Simulation summary

InGaZnO₄ (amorphous, low density, 5.53 g/cm³), Ga atom (neighbours O at 1.80, 1.82 and 1.84 Å; H at 1.63 Å; nearest metal Zn at 2.93 Å; 1.58 Å from the defect) at an O vacancy holding one H (charge -1; as H on metal; the missing O was bonded to 1 In and 2 Ga; nearest metals Ga at 1.6 Å, In at 2.1 Å, Ga at 2.5 Å, Zn at 3.4 Å and In at 3.5 Å); r2SCAN ΔSCF (remark: not checked against measurements; a learned potential made the glass; metals trap two of the electrons, and in HSE06 such forms are almost never as stable as charge +1; includes a lasting rearrangement of the glass; without the cell's charged background, about 0.2 eV higher per unit of positive charge); Ga 2p core-level shift (CLS) from the mean Ga binding energy in the pristine film: -0.40 eV